First-principles data

[PET-MAD-S 1.6 (machine-learned potential)] MgZrIn6 in P4/mmm: bulk modulus B = 55 GPa
[DFT-PBEsol] tetragonal TiSiC2 in P-4m2, No. 115: bulk modulus B = 189 GPa
[hybrid DFT (HSE06)] perovskite LiNiH3: bulk modulus B = 98 GPa
[MACE-MPA-0 (machine-learned potential)] tetragonal Sc2NbAlC in P4/mmm, No. 123: bulk modulus B = 105 GPa
[DFT-PBEsol] monoclinic Sn3Ge3Se2S2Te2 in Cm, No. 8: bulk modulus B = 41 GPa
[DFT-PBEsol] orthorhombic CaYCu2Ga4 in Amm2, No. 38: bulk modulus B = 83 GPa
[hybrid DFT (HSE06)] rhombohedral Nb2AgC in R-3m, No. 166: bulk modulus B = 160 GPa
[DFT-PBEsol] BaScSb in P4/nmm: bulk modulus B = 25 GPa
[PET-OMat-S (machine-learned potential)] tetragonal ErZrTi2P2 in I4mm, No. 107: bulk modulus B = 121 GPa
[DFT-PBEsol] Cu2O3 in Fdd2: bulk modulus B = 110 GPa
[SevenNet-l3i5 (machine-learned potential)] CaLaPdZn2 in Imm2: bulk modulus B = 53 GPa
[PET-MAD-S 1.6 (machine-learned potential)] trigonal Pt3Au2 in P-3m1, No. 164: bulk modulus B = 187 GPa
[DFT-PBEsol] trigonal In3NAsSb in P3m1, No. 156: bulk modulus B = 57 GPa
[PET-OMAD-S (machine-learned potential)] SrMgCu2Zn2 in P-3m1: bulk modulus B = 54 GPa
[DFT-PBEsol] Ru2AgCu3 in Amm2: bulk modulus B = 198 GPa
[DFT (r2SCAN)] orthorhombic InAl2As3 in Pmn2_1, No. 31: bulk modulus B = 70 GPa
[PET-OMat-S (machine-learned potential)] rhombohedral Al8PAs7 in R3m, No. 160: bulk modulus B = 69 GPa
[SevenNet-l3i5 (machine-learned potential)] orthorhombic RhAuCuZn in Pmmm, No. 47: bulk modulus B = 151 GPa
[PET-MAD-S 1.6 (machine-learned potential)] tetragonal NbTiPd2Cu2Al2 in P-4m2, No. 115: bulk modulus B = 157 GPa
[DFT-PBEsol] MgNb2Rh3 in P4/mmm: bulk modulus B = 180 GPa
[PET-OMAD-S (machine-learned potential)] Nb4GeSiN2 in P-6m2: bulk modulus B = 198 GPa
[DFT-PBEsol] TiNb3 in Fm-3m: bulk modulus B = 163 GPa
[DFT-PBEsol] monoclinic YLuSbTe in C2/m, No. 12: bulk modulus B = 67 GPa
[DFT-PBEsol] SrPb5Se6 in C2/m: bulk modulus B = 52 GPa
[PET-OMat-S (machine-learned potential)] trigonal TlGa2Al3As6 in P3m1, No. 156: bulk modulus B = 59 GPa
[DFT-PBEsol] CaLaIrCu in Amm2: bulk modulus B = 67 GPa
[DFT (r2SCAN)] tetragonal TaRhNi2 in P4/mmm, No. 123: bulk modulus B = 254 GPa
[DFT-PBEsol] monoclinic Y5Ge2O12 in C2/m, No. 12: bulk modulus B = 165 GPa
[MACE-MPA-0 (machine-learned potential)] monoclinic InB3P4 in Cm, No. 8: bulk modulus B = 119 GPa
[SevenNet-l3i5 (machine-learned potential)] Sc2Fe3Ir in R-3m: bulk modulus B = 134 GPa
[DFT-PBEsol] tetragonal Ba3Sn2S7 in I4/mmm, No. 139: bulk modulus B = 54 GPa
[PET-OMat-S (machine-learned potential)] V2WC2 in R3m: bulk modulus B = 262 GPa